Compound & System & Functional & Remark & Result \\
\hline
bare platinum(111) & reaction Hf(NMe2)4 → C8H23HfN4* + H* (by C-H scission; Hf(NMe2)4 = tetrakis(dimethylamido)hafnium) at a full inhibitor layer of acetic acid (bound by AcOH → C2H3O2* + ½ H2; 7.2 per nm²), 1.67 nm² cell & optB88-vdW//r2SCAN+rVV10 & not checked against measurements; a product has no bond to the surface, and might desorb; includes a rearrangement of the surface; the inhibitors move aside, over an unknown barrier & energy change of reaction from isolated reactants to adsorbed products -1.33 eV \\
bare Ru(0001) & reaction C7H15F3NSi* → CH2* + C6H13F3NSi* at a full inhibitor layer of (dimethylamino)dimethyl(3,3,3-trifluoropropyl)silane (bound by SiMe2(C2H4CF3)(NMe2) → SiC7H15NF3* + ½ H2; 1.9 per nm²), 1.57 nm² cell & rev-vdW-DF2//r2SCAN+rVV10 & r2SCAN+rVV10 missed its lab check on layers' densities and losses; the products may lie far above their lowest places & energy of reaction to the adsorbed products -0.24 eV \\
Si(110) covered by a monolayer of hydrogen (one atom bound to each uppermost Si) & reaction Si-H* + MoCl5 → Si-Cl* + MoHCl4, 1.25 nm² cell & HSE06-D3(BJ)//r2SCAN+rVV10 & not checked against measurements & energy change of reaction from isolated reactants to adsorbed products -0.98 eV; reaction energy to the fully separated products, referenced to the separated reactants -0.36 eV; energy cost of desorbing the volatile by-product 0.62 eV \\
bare TiN(100) & reaction Mo(CO)6 → Mo(CO)5* + CO* at a full inhibitor layer of pyrrole (bound by pyrrole → C4H4N* + ½ H2; 3.9 per nm²), 1.78 nm² cell & rev-vdW-DF2//r2SCAN+rVV10 & not checked against measurements; the inhibitors move aside, over an unknown barrier & energy change of reaction from isolated reactants to adsorbed products 0.63 eV \\